otherwise hydrogen-terminated Si(110) surface, band of the As-H stretch of AsH2 bonded to Si (one mode per cell) at the reacting site after the step AsH3(g) → AsH2* + H* (at two bonded surface atoms (bare Si and bare Si)), 1.3 nm² cell by DFT (PBEsol) (remark: not checked against measurements; the product may have lower forms) => infrared intensity per cell for polarization perpendicular to the surface 0.1 km/mol
(0001) face of beta-Si₃N₄ carrying 6.0 NH₂ sites and 6.0 NH sites per nm², band of the antisymmetric deformation of CH3 bonded to Si (6 modes per cell) at the reacting site after the step N-H* + SiMe3Cl → N-SiMe3* + HCl, 1.5 nm² cell by DFT (PBEsol) (remark: not checked against measurements; the product may have lower forms; rough, from few k-points) => absolute IR intensity A per cell (E ∥ surface, both directions summed) 13 km/mol
(101) surface of α-cristobalite SiO₂ with 4.9 Q³ silanols/nm², band of the torsion of OH bonded to Si (one mode per cell) at the reacting site after the step O-H* + Mo(NtBu)2(NMe2)2 → O-Mo(NtBu)2(NMe2)* + HNMe2, 1.6 nm² cell by rev-vdW-DF2 (remark: not checked against measurements; the product may have lower forms) => infrared intensity per cell for polarization perpendicular to the surface 4.8 km/mol
bare Ru(0001), band of the twist of NH2 bonded to two Ru (one mode per cell) at the reacting site after the step NH3 → NH2* + H* (NH3 dissociates at a bond to H), 1.0 nm² cell by rev-vdW-DF2 (remark: not checked against measurements; the product may have lower forms) => infrared intensity per cell for polarization perpendicular to the surface 0.0 km/mol
amorphous HfO₂ with a surface OH density of 6.7 nm⁻², band of the Hf-O stretch of OH bonded to Hf (3 modes per cell), 1.2 nm² cell by DFT (PBEsol) (remark: not checked against measurements; one small patch, and a learned potential made the glass) => infrared intensity per cell for polarization perpendicular to the surface 67 km/mol
GaN(0001) with 0.75 ML OH and 0.25 ML H₂O on the top-layer Ga atoms, band of the torsion of OH bonded to Ga (the 4th highest in wavenumber of 4 such; one mode per cell), 1.0 nm² cell by r2SCAN+rVV10 (remark: not checked against measurements; the slab has an unscreened polarization field) => infrared intensity per cell for polarization perpendicular to the surface 1.2 km/mol
2×1-reconstructed (100) face of germanium with each row consisting of identically oriented OH–Ge–Ge–H dimers, band of the antisymmetric Hf-N stretch of N bonded to two C and Hf (mixed with the rock of CH3 bonded to N; one mode per cell) at the reacting site after the step O-H* + Hf(NMe2)4 → O-Hf(NMe2)3* + HNMe2, 1.3 nm² cell by rev-vdW-DF2 (remark: not checked against measurements; the product may have lower forms) => infrared intensity per cell for polarization perpendicular to the surface 1.4 km/mol
hydroxylated α-Al₂O₃(0001) with a bridging OH density of 15.3 nm⁻², band of the bend of OH bonded to two Al (the 4th highest in wavenumber of 4 such; 4 modes per cell) at the reacting site before the step O-H* + O-MoF5* → (O)2MoF4* + HF (earlier: MoF6 binds at O-H and loses F as HF), 1.4 nm² cell by DFT (PBEsol) (remark: not checked against measurements; less sure, as it couples to atoms that were held; rough, from few k-points) => absolute IR intensity A per cell (E ∥ surface, both directions summed) 980 km/mol
clean Si0.75Ge0.25(001)-2×1, band of the symmetric Si-H stretch of SiH3 bonded to Si (one mode per cell) at the reacting site after the step SiH4(g) → SiH3* + H* (at the two atoms of one dimer (bare Si and bare Si)), 2.4 nm² cell by rev-vdW-DF2 (remark: not checked against measurements; the product may have lower forms) => infrared intensity per cell for polarization perpendicular to the surface 3.5 km/mol
AlN(101̄0) passivated with one NH₂ group on every outermost Al and one H atom on every outermost N, band of the N-H stretch of weakly hydrogen-bonded NH bonded to three Al (one mode per cell) at the reacting site after the step N-H* + HfCl4 → N-HfCl3* + HCl, 0.9 nm² cell by DFT (PBEsol) (remark: not checked against measurements; the product may have lower forms) => infrared intensity per cell for polarization perpendicular to the surface 48 km/mol
pristine W(110) slab, band of the in-plane vibration of H bonded to three W (the lower in wavenumber of 2 such; 2 modes per cell) at the reacting site after the step H2 → H* + H* (H2 dissociates at a bond to H), 1.1 nm² cell by DFT (PBEsol) (remark: not checked against measurements; the product may have lower forms) => infrared intensity per cell for polarization perpendicular to the surface 0.1 km/mol
H-passivated Si₀.₅Ge₀.₅(100)-2×1 surface with one H atom per dimer atom, band of the rock of CH3 bonded to Si (mixed with the antisymmetric Si-C stretch of CH3 bonded to Si; the 2nd highest in wavenumber of 3 such; 2 modes per cell) at the reacting site after the step Si-H* + SiMe3(NMe2) → Si-SiMe3* + HNMe2, 1.2 nm² cell by r2SCAN+rVV10 (remark: not checked against measurements; this method's intensities are noisy on Si and Ge, and weak ones by twofold or more; one random arrangement of the alloy; the product may have lower forms) => infrared intensity per cell for polarization perpendicular to the surface 1.4 km/mol
hydroxylated wurtzite ZnO(0001) slab carrying 5.6 bridging OH groups per square nanometer, band of the rock of CH3 bonded to Si (mixed with the antisymmetric Si-C stretch of CH3 bonded to Si; the 3rd highest in wavenumber of 3 such; 2 modes per cell) at the reacting site after the step O-H* + SiMe3(NMe2) → O-SiMe3* + HNMe2, 1.1 nm² cell by r2SCAN+rVV10 (remark: not checked against measurements; the slab has an unscreened polarization field; the product may have lower forms) => infrared intensity per cell for polarization perpendicular to the surface 0.1 km/mol